DFT results

The (110) facet of D03 Fe3Ga (Fm-3m) (6.0 Å film) was studied in GGA-PBEsol, where its DOS near E_F (about ±0.2 eV) equals 0.931 states/eV per atom, its near-E_F spin polarization equals -46.64 % and its maximum local spin moment equals 2.425 μ_B.